When triclinic C5H6N2O4 [P-1] is calculated with r2SCAN+rVV10, the bulk modulus is 18 GPa. We ran r2SCAN+rVV10 on trigonal Mo2O8Zr [P-31c] and found that its mean Bader charge (Zr) is 2.79 e, its mean Bader charge (Mo) is 2.78 e and its mean Bader charge (O) is -1.04 e. When orthorhombic lithium gadolinium silicide LiGdSi2 [Pnma] is calculated with DFT (r2SCAN), the magnetisation is 1.12 T and the spin polarisation at Fermi level is 19 %. We ran r2SCAN shifted to the HSE06 gap on triclinic Cu3FO3 [P-1] and found that its refractive index at long wavelengths is 3.27, its electronic permittivity is 10.7, its refractive index at 589 nm is 3.23, its birefringence at long wavelengths is 0.474, its birefringence at 589 nm is 1.444 and its onset of direct absorption at 1 per μm is 1.49 eV.